Calculated properties

InGaZnO4 (amorphous, quench rate = 3 K/ps), Zn atom (bonded to 4 O; 3.80 Å from the defect) at an O vacancy (charge +2; the missing O was bonded to 2 In, 1 Ga and 1 Zn; nearest metals In at 2.4 Å, In at 2.5 Å, Zn at 2.5 Å, Ga at 2.9 Å and Ga at 3.4 Å) by DFT-r2SCAN (remark: not checked against measurements; a learned potential made the glass; without the cell's charged background, about 0.2 eV higher per unit of positive charge; with the core hole its sign may differ) => initial-state Zn 1s core-level binding energy shift relative to the Zn average in the defect-free film -0.15 eV, initial-state ΔBE(Zn 1s) vs. the same atom without the defect -0.01 eV